Simulation summary

Q: What does DFT (PBEsol) give for Tb2GeSiH2 (#38)?
A: The density is 7.89 g/cm³ and the states at Fermi level is 0.15 per eV per atom.

Q: What does optB86b-vdW give for 3R-tantalum(IV) sulfide?
A: The density is 7.01 g/cm³, the energy above competing phases is -5 meV/atom and the states at Fermi level is 0.79 per eV per atom.
In the lab, TaS2 (phase not stated) shows a density of 6.86 g/cm³.

Q: What does DFT (PBEsol) give for Mo2Al3B2 (Cmmm)?
A: The density is 5.80 g/cm³, the energy above competing phases is 98 meV/atom and the states at Fermi level is 0.38 per eV per atom.

Task: estimate the r2SCAN+rVV10 result for ZrTeSe2 (#11).
Answer: density 6.08 g/cm³, energy above competing phases 46 meV/atom and cohesive energy 4.60 eV/atom